According to PBE0@PBE, a sheet of GeBiSbTe4 has a theoretical minimum direct band gap of 1.523 eV. At the DFT-LDA level, a 2D form of Bi₅SbTe₉ shows a theoretical minimum direct band gap of 1.036 eV. At the GW (G0W0 from PBE) level, PbSiC2 (P63mc) shows a theoretical minimum direct band gap of 1.278 eV. According to PBE+D3(BJ), AlB₅N₆ (No. 189) (uniaxial strain ∥ [11̄00]: -1.5%) has a theoretical minimum direct band gap of 3.806 eV. According to DFT (PBEsol), KBa4Sb3O (I4/mcm) has a theoretical minimum direct band gap of 1.038 eV. At the DFT (PBEsol) level, Ba3SrHf2O8 (Amm2) shows a theoretical minimum direct band gap of 3.574 eV. In the lab, La2O3 (C-form, Ia-3) shows an optical gap of 5.6 eV (film, onset of strong absorption, UV absorption edge). At the HSE06 hybrid DFT level, A-La₂O₃ shows a theoretical minimum direct band gap of 5.412 eV. According to HSE06 hybrid DFT, Ti₃GeO₈ (No. 6) has a theoretical minimum direct band gap of 4.877 eV. According to HSE06 hybrid DFT, CsH₂PO₄ (No. 4) has a theoretical minimum direct band gap of 7.253 eV. In the lab, unstrained FePSe3 (rhombohedral, R-3) shows an optical gap of 1.3 eV. According to vdW-DF-cx, FePSe₃ (No. 148) (-3.6% isotropic strain within the (0001) plane) (remark: doubtful: the gap is so narrow that the bands may be crossed or inverted) has a theoretical minimum direct band gap of 0.071 eV. According to HSE06@PBE, a 2D form of GeSb₂Te₄ has a theoretical minimum direct band gap of 1.097 eV. According to HSE06@PBE, LaYO₃ (No. 8) has a theoretical minimum direct band gap of 5.500 eV. At the DFT-LDA level, Cd₃ZnSeTe₃ (No. 160) shows a theoretical minimum direct band gap of 0.159 eV. According to r2SCAN meta-GGA, ordered Sc₀.₆₂₅Al₀.₃₇₅N (No. 166) (uniaxial strain ∥ [11̄00]: -3%) has a theoretical minimum direct band gap of 1.772 eV. According to DFT (PBE), GeSi₅ (No. 156) has a theoretical minimum direct band gap of 1.347 eV. At the rSCAN level, ordered CsCl₀.₆Br₀.₄ (No. 65) shows a theoretical minimum direct band gap of 5.404 eV.